{"formula": "ordered Ta₀.₂₅Nb₀.₇₅Pd₂", "sg": "C2/m, #12", "xc": "PET-MAD-S 1.6 (machine-learned potential)", "compression modulus [GPa]": 190}
{"formula": "Li₂InGaS₄", "sg": "I4̄, #82", "xc": "MACE-MPA-0 (machine-learned potential)", "compression modulus [GPa]": 41}
{"formula": "BaCd₂", "sg": "P6/mmm, #191", "xc": "DFT (PBEsol)", "compression modulus [GPa]": 25}
{"formula": "BaGd₂O₃", "sg": "C2/m, #12", "xc": "DFT (r2SCAN)", "compression modulus [GPa]": 106}